Simulation summary

Within r2SCAN, Sn substituting for In (next to 2 P and 2 Sb) in In3GaP3Sb (Pmm2) (16.7% Sn) is found to have a calculated energy separation between the highest filled and lowest empty states of 0.000 eV.
Within PBEsol, the (11-20) surface of NbVN2 (P3m1) (6.1 Å film) is found to have a surface formation energy of 1.7 J m⁻².
Within PBE, the (10-10) surface of hcp hafnium (P63/mmc) (film thickness 11.0 Å) is found to have an electron work function of 3.9 eV. As measured, Hf (P63/mmc) has a work function of 3.53 eV (Richardson plot, bulk metal, thermionic emission).
A neutral lithium vacancy (V_Li) in BaLiAgGeSe4 (I-4) (32-atom simulation cell, with respect to the elemental phases) was studied in PET-OMat-S (machine-learned potential), where its formation enthalpy equals 2.1 eV.
The (100) surface of Sc3Al2N5 (C2/m) (8.8 Å film) was studied in MACE-MPA-0 (machine-learned potential), where its surface formation energy equals 2.6 J m⁻².
The (001) surface of LuNbO4 (lutetium niobate) (P2/c) (film thickness 10.4 Å) was studied in HSE06@PBE, where its IP equals 8.5 eV.
A lanthanum-on-strontium substitution (La_Sr) in cubic strontium titanate (25% La substitution) was studied in PBE, where its unit-cell parameter a equals 3.946 Å, its mean distance between the dopant and its 12 nearest neighbours equals 2.755 Å and its relative change in mean atomic volume equals 0.335 %.
A neutral B vacancy in MnB2 (P6/mmm) (24-atom cell, Mn-rich) was studied in SevenNet-0 (machine-learned potential) (remark: not the ground state), where its formation enthalpy equals -0.4 eV.
A 2D sheet of Sn3GeSSe7 (Pm) (thickness of 2 layers) was studied in PBE0@PBE, where its calculated bandgap energy equals 1.7 eV.
An arsenic-on-selenium substitution (As_Se) (site 2 of 2) in Ga2SeS (P3m1) (substitution level 1/8) was studied in LDA (remark: doubtful: the moment doesn't fit the electron count, so bands are partly filled on this k-mesh), where its total magnetic moment per cell equals 0.533 Bohr magnetons and its highest spin moment of any atom equals 0.045 Bohr magnetons.
Within PBEsol, W2NbC3 (Cm) is found to have a formation energy from the elements of -0.2 eV/atom.
Within PBEsol, B2 cobalt monosilicide is found to have a calculated bandgap energy of 0.0 eV.
A neutral Fe-on-Ni antisite in FeNiB2 (C2/m) (24-atom cell, from the pure elements) was studied in PBEsol, where its formation enthalpy equals -0.4 eV.
The (100) surface of Ga3PAs2 (Imm2) (film thickness 7.9 Å) was studied in PET-OMat-S (machine-learned potential), where its surface formation energy equals 0.6 J m⁻².
Within PBE, a neutral germanium vacancy (V_Ge) (site 3 of 3) in Si2CGe (P3m1) (cell size N_atoms = 36) is found to have an average nearest-neighbor outward relaxation at the defect site of -0.553 Å and a maximum atomic displacement in the host lattice of 1.660 Å.
Within PBEsol, the (100) surface of TaV (Cmmm) (film thickness 4.8 Å) is found to have a DOS near E_F (about ±0.2 eV) of 0.977 states/eV per atom.
The (100) surface of SrAu2As2 (P4/nmm) (film thickness 6.8 Å) was studied in PBE, where its electron work function equals 4.2 eV.
Within PBEsol, fcc gold is found to have a DOS near E_F (about ±0.4 eV) of 0.305 states/eV per atom, a direction-averaged Drude plasma frequency of 8.878 eV and a direction-averaged resistivity scaling figure of merit (ρ_0λ) of 8.459 10⁻¹⁶ Ω m². In experiments on it, the plasma energy is 9.02 eV (Drude fit to measurements, epsilon infinity taken as 1).
Cl substituting for Se in Li4SrSe2Br2 (P4/mmm) (1 in 8) was studied in MACE-MPA-0 (machine-learned potential), where its energy of substitution equals -0.4 eV.
Ta5V (P2/m) was studied in r2SCAN, where its DOS near E_F (about ±0.4 eV) equals 1.301 states/eV per atom.
Within WC, Pb2MoWO8 (I-4) is found to have a harmonic average of the effective mass of holes over crystal directions of 1.344 mₑ.
Within MS2, AgLi (R-3m) is found to have a DOS near E_F (about ±0.4 eV) of 0.285 states/eV per atom.
A 2D sheet of Sr2CuO2I2 (I4/mmm) (thickness of 2 layers) was studied in PBE+D3, where its electron work function equals 6.0 eV.
Mn9Cu3C2N (P-3m1) was studied in PBE, where its calculated bandgap energy equals 0.0 eV.